At the r²SCAN level, BaGa2(P2O7)2 (No. 2) shows a V/N of 13 Å^3/atom.
At the r2SCAN+rVV10 level, InSnTe (No. 166) (at 600 K) shows a size of cubic forces relative to harmonic forces in per cent for classical thermal motion of 27, a four-phonon share of heat-carrying phonon scattering in per cent of 25 and a percentage of lattice thermal conductivity from wave-like tunnelling of 3.
At the r²SCAN level, scheelite HoVO4 (at 300 K) shows a κL,a of 7.1 W/mK, a LTC along the b-axis of 7.1 W/mK and a κph ∥ c of 5.8 W/mK.
According to r²SCAN, BeZnSn2As4 (I-4) has a vibrational contribution to the free energy at 50 K of 36 meV per atom, a vibrational contribution to the free energy at 100 K of 32 meV per atom, a vibrational contribution to the free energy at 200 K of 13 meV per atom, a vibrational contribution to the free energy at 298 K of -15 meV per atom, a vibrational contribution to the free energy at 600 K of -145 meV per atom and a vibrational contribution to the free energy at 1000 K of -376 meV per atom.
According to r2SCAN+rVV10, Bi2MgTe4 (No. 166) (at 300 K) has a κL,a of 1.9 W/mK, a LTC along the b-axis of 1.9 W/mK and a κph ∥ c of 0.62 W/mK.
At the r²SCAN level, ordered Ge0.125Si0.875 (No. 215) shows an average static dielectric constant of 12.0, a mean polar phonon frequency of 30 meV and an average phonon energy ⟨ħω⟩ of 39 meV.
According to r2SCAN+U, SnMoF6 (C2/m) has a linear strain along a (%) per 1% increase in volume of 0.28, a Δb/b (%) per 1% ΔV/V of -0.04 and a relative change in cell parameter c (%) for a relative volume change of 1% of 0.57.
At the PBEsol level, omega-FeCu2Al7 shows a λ of 0.33, a Σλ_ν/λ for the three lowest phonon branches (ν = 1–3) of 5 %, a Tc of 0.00 K, a Tc (anisotropic) of 0.00 K, a phonon-enhanced Sommerfeld coefficient of 7.6 mJ/(K² mol of formula units) and a DOS at EF summed over both spin channels of 0.24 per eV per atom.